PBEsol ΔSCF on r²SCAN+rVV10 geometries run on Rh(111) (clean surface), surface Rh atom (bonded to 9 Rh, and to Ru of the adsorbate; level with the adsorbate-free surface's top heavy atom; one of 3 alike) beside intact adsorbed RuCp2, coverage 1.01 per nm² (remark: its lab check passed, but had no case like this; partly dissociated, with a bond stretched by over 18%; at best metastable, as a reacted form is lower) finished: Rh 3d5/2 core-level binding energy (CLBE, Fermi-level reference, aligned to one measured peak) = 307.04 eV, ΔEB(Rh 3d5/2) relative to the substrate line = -0.18 eV